| Formula | Space group | Case | Theory | Result | experiment |
|---|---|---|---|---|---|
| Pd8Zr4Lu3 | I4/mmm | - | r2SCAN | ρ_calc 10.18 g/cc; E_hull (compound itself excluded from the hull) 27 meV atom⁻¹; cohesive energy per atom 5.36 eV atom⁻¹; N(E_F) 0.55 per eV per atom | - |
| Ac2ZrSe5 | Pnma | - | r2SCAN | net magnetization 0.00 μB/atom | - |
| Al/Ge co-doped 4H-SiC (N_Al = 10^19.6 cm⁻³, N_Ge = 10^19 cm⁻³, T_growth = 2000 °C, anion share = 1) | - | - | r2SCAN | log₁₀ of the free-hole density n_h in cm⁻³ 18.86; E_A − E_V 0.160 eV; thermodynamic supersaturation -0.819 eV | - |
| ZnPb2F6 | P42/ncm | - | r2SCAN | computed minimum direct energy gap 4.41 eV | - |
| Ge2SeS | P21/m | - | r2SCAN+D4 | ΔH_f -0.25 eV atom⁻¹ | - |
| In4Y2LaBa | P4/mmm | (001) surface plane | PBE | work function φ 1.90 eV | - |
| RuTiP | P-62m | - | r2SCAN | ρ_calc 7.29 g/cc; E_hull (compound itself excluded from the hull) 12 meV atom⁻¹; cohesive energy per atom 5.89 eV atom⁻¹; N(E_F) 0.90 per eV per atom | - |
| H2N–Si(NH)–O–Si–F dimers at +0.5% strain | - | - | r2SCAN ΔSCF with a full core hole | ΔBE(Si 2p, left atom) 1.64 eV; right-atom Si 2p core level shift 1.99 eV | - |
| γ-indium(II) selenide | R3m | - | r2SCAN+rVV10 | ρ_calc 5.47 g/cc; E_hull (compound itself excluded from the hull) -42 meV atom⁻¹; cohesive energy per atom 3.33 eV atom⁻¹ | density = 5.53 g/cm³ (rhombohedral) |
| PdBaAs | P213 | (110) surface plane | r2SCAN | surface energy σ 0.69 J/m2 | - |
| perovskite BaZrS3 | Pnma | (100) surface | r2SCAN+rVV10 | ionisation energy 6.17 eV | - |
| CsSnBr2Cl | Pnma | - | r2SCAN+rVV10 | ΔH_f -1.48 eV atom⁻¹ | - |
| PtZrLaH | P4/nmm | - | r2SCAN | ρ_calc 8.82 g/cc; cohesive energy per atom 5.21 eV atom⁻¹; N(E_F) 0.796 per eV per atom | - |
| Sr2CN2Cl2 | C2/m | - | r2SCAN | ρ_calc 3.20 g/cc; E_hull (compound itself excluded from the hull) -38 meV atom⁻¹; cohesive energy per atom 5.16 eV atom⁻¹ | - |
| TcMg2LiH6 | R-3 | - | HSE06 | computed minimum direct energy gap 3.76 eV | - |
| Y2CuO2BrCl2 | Pm | no spin | r2SCAN+rVV10 | ρ_calc 4.42 g/cc; cohesive energy per atom 5.49 eV atom⁻¹ | - |